With PET-OMat-S (machine-learned potential), we obtain for Mg substituting for Hf in Hf2S (P63/mmc) (1 in 16) a ΔE_sub of 0.88 eV. With PBEsol, we obtain for CsVCl6 (F-43m, #216) a lowest optical-branch frequency at the BZ center (negative for an imaginary mode) of 37.28 cm^-1. Calculations on TiPtPd (Pnma) with PBEsol yield a D(E) averaged from about 0.4 eV below to about 0.4 eV above E_F of 0.625 states/eV per atom. With HSE06, we obtain for the (110) face of MgPd2Sb (Fm-3m, #225) (11.4 Å thick film) a D(E) averaged from about 0.2 eV below to about 0.2 eV above E_F of 0.310 states/eV per atom. With PBEsol, we obtain for the (11-20) face of NiPtBi2 (P-3m1, #164) (10.7 Å thick film) a D(E) averaged from about 0.2 eV below to about 0.2 eV above E_F of 0.575 states/eV per atom. Calculations on the (100) face of LiSr2RuO6 (I4/m, #87) (5.4 Å thick film) with PBEsol yield a conduction band minimum below the vacuum level of 5.34 eV. With LDA, we obtain for a neutral Cu vacancy in Sc3Cu4Si4 (C2/m) (33-atom cell) a D(E) averaged from about 0.4 eV below to about 0.4 eV above E_F of 0.324 states/eV per atom. With PBEsol, we obtain for the (110) surface of Ti8Nb (I4/mmm) (6.1 Å film) a D(E) averaged from about 0.2 eV below to about 0.2 eV above E_F of 2.035 states/eV per atom. With r²SCAN, we obtain for the (001) face of FeB-type lanthanum monosilicide (12.0 Å thick film) a workfunction of 3.15 eV. With r²SCAN, we obtain for a neutral Ag-on-Pd antisite (site 1 of 4) in Pd8AgZn2 (C2/m) (33-atom cell, from the pure elements) an E_f of 0.13 eV. With PBEsol, we obtain for an antimony-on-arsenic substitution (Sb_{As}) in BaScAs (P4/nmm, #129) (1 out of 8) a ΔE_sub of 0.54 eV. With PBEsol, we obtain for Y2Ag2S2TeSe (P1, #1) a harmonic mean of the directional hole effective masses of 0.401 m₀, a polycrystalline shear modulus in the Voigt-Reuss-Hill approximation of 27.84 GPa, an aggregate Young's modulus Y (VRH) of 72.62 GPa, an ω_max(Γ) of the simulation cell of 283.2 cm^-1, a ΔH_mix relative to YAgSSe (P21) and YAgSTe (P21) of 4.995 meV/atom and a Poisson's ratio (Voigt–Reuss–Hill average) of 0.304. With PBEsol, we obtain for Ga4NP2Sb (Fmm2, #42) (remark: doubtful) a conduction-band effective mass of 0.08 m₀. Calculations on La2AgIn3 (P3m1) with PET-OMAD-S (machine-learned potential) yield an enthalpy of formation of -0.53 eV per atom. Calculations on the (110) surface of Mg4ZnSn3 (P4/mmm) (4.5 Å film) with HISS yield a workfunction of 3.94 eV. Calculations on a nanosheet of boron monoselenide (BSe) (P-3m1, #164) (2 layers thick) with r²SCAN+D3(BJ) yield a cleavage energy E_cl of 0.30 J/m2. Calculations on MgSb2F8 (C2/m) with rVV10 yield a calculated band gap of 4.42 eV. Calculations on a neutral vacant gallium site (Va_{Ga}) (site 3 of 3) in Ca4MgGa3 (P4/mmm, #123) (cell size N_atoms = 32) with r²SCAN+SOC yield a D(E) averaged from about 0.4 eV below to about 0.4 eV above E_F of 0.496 states/eV per atom. With HSE06, we obtain for Cs2TiClBr5 (I4mm) a calculated band gap of 2.81 eV. Calculations on a hafnium-on-titanium substitution (Hf_{Ti}) in Ti2WRu6Al3 (P-3m1, #164) (1 out of 6) with SCAN+rVV10 (remark: doubtful: it includes the strain energy of another functional's geometry) yield a ΔE_sub of 0.24 eV. Calculations on an antimony-on-cadmium substitution (Sb_{Cd}) in cadmium silicon diphosphide chalcopyrite (1 out of 8) with LDA (remark: doubtful: it includes the strain energy of another functional's geometry) yield a ΔE_sub of 2.42 eV. Calculations on La2ReO5 (I4/m) with PBEsol yield a cell volume per atom of 14.8 A^3/atom. With HSE06, we obtain for a neutral Se vacancy (next to 3 Pb and 3 Sn) in Pb2SnSe2Te (P3m1) (24-atom cell) a calculated largest energy gap near the Fermi level of 0.312 eV and a calculated energy separation between the highest filled and lowest empty states of 0.312 eV. With PBEsol, we obtain for Hf substituting for Ga in wurtzite GaAs (P63mc) (6.25% Hf) (remark: doubtful: the moment doesn't fit the electron count, so bands are partly filled on this k-mesh) a M_tot per cell of 0.571 μ_B and a largest single-site spin moment (m_max) of 0.166 μ_B.